[r2SCAN+rVV10] orthorhombic Rb5As2Br2 in Cmce, #64: electrons per atom (filled shells, Rb 4p) = 6.0, band centre from the valence band top (filled shells, Rb 4p) = -12.40 eV, electrons per atom (filled shells, As 4s) = 1.7, band centre from the valence band top (filled shells, As 4s) = -9.73 eV, electrons per atom (filled shells, As 4p) = 4.2, band centre from the valence band top (filled shells, As 4p) = -1.67 eV
[r2SCAN shifted to the HSE06 gap] TlCrO4F in C2/m: refractive index at 589 nm (perpendicular to the bc plane) = 2.05, refractive index at 589 nm (along c) = 2.10, refractive index at 589 nm (along b) = 2.18
[r2SCAN meta-GGA] triclinic gadolinium aluminum chromium sulfide Gd3AlCrS7 in P1, #1: net moment = 0.58 μB/atom
[r2SCAN meta-GGA] Pr3Si2O7Cl3 in P21 (remark: 4f levels left out): calculated least direct gap = 5.48 eV